crystal  system  functional  calculated band gap (at the transition state) [eV]
ZrO2 (polar orthorhombic, No. 29) doped with Ga and Ta on 3.12% and 3.12% of the cation sites respectively  cell relaxed to zero stress, single Zr30GaTaO64 SQS, all units switched together through Pbcm, oxygen penetrating the cation planes  HSE06 on r2SCAN+rVV10 geometries  5.28